Relaxed structures from a DFT study of Cu on B's site in BN (F-43m)

They can include metastable forms, forms that only their symmetry keeps from distorting, and reference structures, such as a clean host or a free molecule. Many lattices were held, and may come from another functional. Learned potentials proposed many of the starting structures, and made any amorphous part.

A supercell with the defect (107 B, 1 Cu and 108 N atoms, charge +1, net moment 1 μB), relaxed in HSE06:
216
Lattice="0 10.8294 0 -10.8294 0 0 0 0 10.8294" pbc="T T T"
B -10.811 0.009 0.008
B -7.226 0.004 0.005
B -3.611 0.042 0.041
B -9.022 1.809 0.003
B -5.42 1.812 0.005
B -1.796 1.823 0.008
B -10.825 3.612 0.003
B -7.223 3.608 0.003
B -3.61 3.61 0.003
B -9.026 5.411 0.003
B -5.423 5.4 0.006
B -1.801 5.408 0.005
B -10.823 7.214 0.005
B -7.234 7.212 0.006
B -3.612 7.183 0.032
B -9.024 9.024 0.003
B -5.452 9.022 0.032
B -1.763 9.023 0.041
N -9.921 0.907 0.907
N -6.318 0.903 0.903
N -2.699 0.931 0.93
N -8.122 2.708 0.904
N -4.514 2.71 0.905
N -0.897 2.714 0.907
N -9.927 4.513 0.904
N -6.321 4.508 0.906
N -2.706 4.511 0.905
N -8.127 6.312 0.906
N -4.519 6.292 0.925
N -0.901 6.315 0.903
N -9.925 8.12 0.905
N -6.341 8.115 0.926
N -2.707 8.123 0.905
N -8.124 9.929 0.905
N -4.512 9.928 0.905
N -0.874 9.936 0.93
B -9.022 0.003 1.809
B -5.42 0.005 1.811
B -1.797 0.008 1.822
B -10.826 1.809 1.809
B -7.221 1.807 1.807
B -3.613 1.82 1.82
B -9.024 3.61 1.807
B -5.418 3.609 1.808
B -1.802 3.612 1.809
B -10.827 5.413 1.807
B -7.223 5.412 1.808
B -3.608 5.402 1.817
B -9.025 7.216 1.809
B -5.421 7.213 1.818
B -1.8 7.215 1.811
B -10.814 9.021 1.82
B -7.232 9.027 1.817
B -3.61 9.025 1.811
N -8.122 0.904 2.708
N -4.514 0.905 2.71
N -0.897 0.907 2.713
N -9.926 2.709 2.709
N -6.319 2.708 2.708
N -2.706 2.713 2.713
N -8.123 4.512 2.708
N -4.515 4.508 2.712
N -0.9 4.513 2.708
N -9.927 6.315 2.708
N -6.321 6.313 2.711
N -2.706 6.314 2.709
N -8.126 8.12 2.712
N -4.514 8.121 2.708
N -0.899 8.121 2.71
N -9.922 9.929 2.713
N -6.319 9.929 2.709
N -2.706 9.929 2.709
B -10.825 0.003 3.612
B -7.223 0.003 3.608
B -3.61 0.003 3.61
B -9.024 1.807 3.61
B -5.418 1.808 3.609
B -1.802 1.809 3.612
B -10.828 3.61 3.61
B -7.221 3.61 3.61
B -3.61 3.61 3.61
B -9.024 5.413 3.61
B -5.418 5.412 3.611
B -1.802 5.411 3.609
B -10.826 7.216 3.609
B -7.223 7.217 3.611
B -3.61 7.217 3.61
B -9.024 9.024 3.61
B -5.418 9.024 3.61
B -1.802 9.024 3.61
N -9.927 0.904 4.513
N -6.321 0.906 4.508
N -2.706 0.905 4.511
N -8.123 2.709 4.511
N -4.515 2.712 4.508
N -0.9 2.708 4.513
N -9.926 4.512 4.512
N -6.318 4.513 4.512
N -2.706 4.508 4.507
N -8.122 6.315 4.512
N -4.514 6.314 4.51
N -0.898 6.313 4.508
N -9.923 8.12 4.508
N -6.32 8.12 4.51
N -2.706 8.121 4.511
N -8.127 9.929 4.507
N -4.514 9.929 4.511
N -0.899 9.929 4.511
B -9.026 0.003 5.411
B -5.422 0.006 5.4
B -1.801 0.004 5.409
B -10.827 1.807 5.413
B -7.223 1.808 5.412
B -3.608 1.817 5.402
B -9.025 3.61 5.413
B -5.418 3.611 5.411
B -1.802 3.609 5.411
B -10.826 5.412 5.411
B -7.222 5.413 5.413
B -3.612 5.401 5.401
B -9.024 7.217 5.411
B -5.419 7.215 5.409
B -1.799 7.212 5.401
B -10.817 9.027 5.402
B -7.233 9.023 5.401
B -3.611 9.024 5.408
N -8.127 0.906 6.312
N -4.519 0.926 6.292
N -0.901 0.903 6.315
N -9.927 2.708 6.315
N -6.32 2.712 6.312
N -2.706 2.709 6.314
N -8.122 4.513 6.315
N -4.514 4.51 6.313
N -0.898 4.508 6.312
N -9.923 6.313 6.312
N -6.318 6.315 6.315
N -2.702 6.291 6.291
N -8.125 8.121 6.314
N -4.514 8.121 6.312
N -0.878 8.116 6.292
N -9.925 9.929 6.314
N -6.343 9.933 6.291
N -2.708 9.927 6.312
B -10.823 0.005 7.214
B -7.234 0.006 7.212
B -3.612 0.033 7.184
B -9.025 1.809 7.216
B -5.422 1.818 7.213
B -1.8 1.811 7.214
B -10.826 3.609 7.216
B -7.223 3.611 7.217
B -3.61 3.61 7.216
B -9.024 5.411 7.217
B -5.42 5.408 7.215
B -1.799 5.4 7.212
B -10.816 7.213 7.213
B -7.226 7.215 7.215
B -3.608 7.182 7.183
B -9.025 9.025 7.216
B -5.452 9.026 7.184
B -1.771 9.022 7.184
N -2.579 7.987 7.989
N -4.647 10.055 7.989
N -9.925 0.905 8.12
N -6.341 0.926 8.116
N -2.707 0.906 8.123
N -8.127 2.712 8.121
N -4.514 2.708 8.121
N -0.899 2.71 8.121
N -9.923 4.508 8.12
N -6.32 4.51 8.121
N -2.706 4.51 8.12
N -8.125 6.314 8.121
N -4.514 6.311 8.121
N -0.878 6.292 8.116
N -9.926 8.121 8.121
N -6.323 8.121 8.121
N -8.124 9.929 8.12
N -0.898 9.928 8.123
B -9.024 0.003 9.024
B -5.452 0.034 9.023
B -1.762 0.043 9.023
B -10.814 1.821 9.021
B -7.232 1.818 9.026
B -3.61 1.812 9.025
B -9.024 3.61 9.024
B -5.418 3.609 9.024
B -1.802 3.61 9.024
B -10.817 5.402 9.026
B -7.233 5.401 9.022
B -3.611 5.407 9.023
B -9.025 7.217 9.024
B -5.452 7.182 9.025
B -1.771 7.182 9.023
B -10.822 9.025 9.025
B -7.227 9.024 9.024
Cu -3.595 9.038 9.037
N -8.124 0.905 9.929
N -4.512 0.906 9.928
N -0.873 0.932 9.936
N -9.921 2.713 9.93
N -6.319 2.709 9.929
N -2.705 2.709 9.929
N -8.127 4.508 9.929
N -4.514 4.511 9.929
N -0.899 4.511 9.929
N -9.925 6.314 9.929
N -6.344 6.29 9.933
N -2.707 6.311 9.928
N -8.124 8.12 9.928
N -0.898 8.122 9.928
N -9.925 9.929 9.929
N -6.322 9.927 9.928
N -4.647 7.988 10.054
N -2.551 10.083 10.081
